{"formula": "tetragonal TiIr₄Al₅", "sg": "P4/mmm", "xc": "r²SCAN", "distance between the nearest iridium and aluminum atoms [angstrom]": 2.58, "distance between the nearest titanium and aluminum atoms [angstrom]": 2.83}